Calculated properties

## TaBi₂NaO₆ (R3), -3% isotropic strain within the (10-10) plane
GGA-PBEsol results
calculated minimum vertical band gap: 3.039 eV

## SrO₃ (Aea2)
vdW-DF3-opt2 results
calculated bandgap: 2.17 eV

## RuNiAgAl2 (I4mm)
GGA-PBEsol results
DOS near EF (about ±0.2 eV): 0.397 states/eV per atom
shear modulus (VRH average): 81.81 GPa
aggregate Young's modulus Y (VRH): 210.8 GPa
c11: 261.8 GPa
c12: 126.2 GPa
c13: 126.0 GPa

## Zn₂Pt₂Ge (P-3m1)
SevenNet-0 (machine-learned potential) results
shear modulus (VRH average): 23.22 GPa
aggregate Young's modulus Y (VRH): 65.85 GPa
c11: 175.3 GPa
c12: 130.1 GPa
c13: 117.8 GPa
c33: 141.7 GPa

## GaAl₂Lu₂N₅ (R-3m), uniaxially strained by -1.2% along [1-100]
GGA-PBEsol results
volume: 10.4 Å³/atom

## Co₅Cr (P4/mmm)
MACE-MPA-0 (machine-learned potential) results
c44: 142.0 GPa
ν_VRH: 0.292
longitudinal sound velocity vl (polycrystalline): 6.260 km/s
S-wave velocity of the polycrystalline material: 3.395 km/s
θD from the mean sound velocity: 509.8 K

## quaternary Heusler SnNiCoMn, -1% isotropic strain within the (001) plane
HISS results
DOS near EF (about ±0.2 eV): 0.166 states/eV per atom
spin polarisation near the Fermi level: 36.12 %
maximum site-projected spin moment: 4.245 μ_B
strain energy Es: 1.209 meV per atom
average in-plane stress (tensile positive): -1.676 GPa

## zincblende ZnSe, uniaxially strained by -0.5% along [110]
GGA-PBEsol results
strain energy Es: 0.173 meV per atom
applied uniaxial stress (σ > 0 for tension): -0.399 GPa

## Mo₃Ti₃C₄N₂ (P4mm)
r²SCAN results
DOS near EF (about ±0.4 eV): 0.464 states/eV per atom

## CoLaBN (P4/nmm)
r²SCAN results
volume: 12.8 Å³/atom

## ZrTl₂Cl₄IBr (Cm), +4.5% biaxial (001) strain at constant perpendicular cell length
vdW-DF3-opt1 results
strain energy Es: 13.16 meV per atom
average in-plane stress (tensile positive): 1.438 GPa

## In₂Y₂Se₅S (Cm)
HSE06+D3(BJ) results
calculated minimum vertical band gap: 1.379 eV

## HgCd₂MgSeTe₃ (Cm)
r²SCAN+D4 results
volume: 32.9 Å³/atom

## InAgTe₂ (I-42d), uniaxially strained by +2.25% along [110]
r²SCAN results
lowest zone-center optical phonon frequency (negative if imaginary): 28.86 cm^-1

## Zr₃Mg (Pmmn)
GGA-PBEsol results
remark: without LO-TO splitting
highest optical phonon frequency at Γ: 268 cm^-1

## GaZr₂ (I4/mcm)
HSE results
lowest zone-center optical phonon frequency (negative if imaginary): 88.79 cm^-1